formula	symmetry	case	method	remark	average electron effective mass [m_0]
BiLaLiNaSe$_{4}$	No. 6	2 + 2 superlattice	PBEsol	doubtful	0.32